Calculated properties

manganese selenogallate [I4̄] (+1% axial strain along [001] at fixed cross-section) was studied in HSE06, where its onset of strong absorption (10 per μm) equals 3.587 eV, its reflectance at 589 nm equals 19.49 %, its refractive index at 589 nm equals 2.581, its extinction coefficient at 589 nm equals 0.000, its refractive index at 193 nm equals 2.433 and its extinction coefficient at 193 nm equals 1.737.
SiAsS₃ [C2/m] was studied in evGW0@r2SCAN, where its onset of strong absorption (10 per μm) equals 3.003 eV, its reflectance at 589 nm equals 26.70 %, its refractive index at 589 nm equals 3.139, its extinction coefficient at 589 nm equals 0.000, its refractive index at 193 nm equals 1.525 and its extinction coefficient at 193 nm equals 1.499.
Within HSE06, CaPbP2O8 [C2/c] (on the lattice of CaGeP2O8) is found to have an onset of strong absorption (10 per μm) of 4.598 eV, a reflectance at 589 nm of 9.288 %, a refractive index at 589 nm of 1.877, an extinction coefficient at 589 nm of 0.000, a refractive index at 193 nm of 1.794 and an extinction coefficient at 193 nm of 0.426.
NaLiRaSnSe₄ [I4̄] ((001) in-plane biaxial strain of -2.4%) was studied in rSCAN, where its onset of strong absorption (10 per μm) equals 2.986 eV, its reflectance at 589 nm equals 19.17 %, its refractive index at 589 nm equals 2.558, its extinction coefficient at 589 nm equals 0.000, its refractive index at 193 nm equals 1.976 and its extinction coefficient at 193 nm equals 1.693.
Within PBE0-1/3, lithium orthoarsenate [P4̄3n] ((001) in-plane biaxial strain of +3%) is found to have an onset of strong absorption (10 per μm) of 8.240 eV, a reflectance at 589 nm of 5.201 %, a refractive index at 589 nm of 1.591, an extinction coefficient at 589 nm of 0.000, a refractive index at 193 nm of 1.738 and an extinction coefficient at 193 nm of 0.000.
LaYbH₂O₄ [Pm] was studied in r2SCAN, where its onset of strong absorption (10 per μm) equals 5.425 eV, its reflectance at 589 nm equals 10.19 %, its refractive index at 589 nm equals 1.938, its extinction coefficient at 589 nm equals 0.000, its refractive index at 193 nm equals 2.446 and its extinction coefficient at 193 nm equals 0.619.
FeCuBi₂O₆ [R3] was studied in HSE06 (remark: not the ground state; doubtful: the result may have an error that comes from the set-up or the analysis), where its onset of strong absorption (10 per μm) equals 0.947 eV, its reflectance at 589 nm equals 47.59 %, its refractive index at 589 nm equals 2.296, its extinction coefficient at 589 nm equals 2.581, its refractive index at 193 nm equals 2.273 and its extinction coefficient at 193 nm equals 1.754.
Al₂GeS [I4̄2d] (external pressure of 4 GPa) was studied in PBEsol, where its onset of strong absorption (10 per μm) equals 2.066 eV, its reflectance at 589 nm equals 39.70 %, its refractive index at 589 nm equals 4.336, its extinction coefficient at 589 nm equals 0.537, its refractive index at 193 nm equals 1.563 and its extinction coefficient at 193 nm equals 2.203.
SO3 [P21/c] (+3% biaxial strain in the (001) plane, other dimensions held) was studied in r2SCAN+D3(BJ), where its onset of strong absorption (10 per μm) equals 6.981 eV, its reflectance at 589 nm equals 6.281 %, its refractive index at 589 nm equals 1.669, its extinction coefficient at 589 nm equals 0.000, its refractive index at 193 nm equals 2.006 and its extinction coefficient at 193 nm equals 0.004.
Sr2AlTaO6 [P4/mmm] (P4/mmm order with 33% unlike pairs) was studied in PBEsol, where its onset of strong absorption (10 per μm) equals 3.548 eV, its reflectance at 589 nm equals 15.36 %, its refractive index at 589 nm equals 2.289, its extinction coefficient at 589 nm equals 0.000, its refractive index at 193 nm equals 2.128 and its extinction coefficient at 193 nm equals 0.672.
Within evGW0@r2SCAN, BaSrLaTaO₆ [Cm] is found to have an onset of strong absorption (10 per μm) of 6.258 eV, a reflectance at 589 nm of 10.96 %, a refractive index at 589 nm of 1.990, an extinction coefficient at 589 nm of 0.000, a refractive index at 193 nm of 2.823 and an extinction coefficient at 193 nm of 0.234.
In the lab, HgSe (F-43m) shows a refractive index of 3.46 (at 589 nm). Within rev-vdW-DF2, cinnabar-type mercury(II) selenide is found to have an onset of strong absorption (10 per μm) of 1.747 eV, a reflectance at 589 nm of 49.13 %, a refractive index at 589 nm of 4.896, an extinction coefficient at 589 nm of 1.932, a refractive index at 193 nm of 1.187 and an extinction coefficient at 193 nm of 1.517.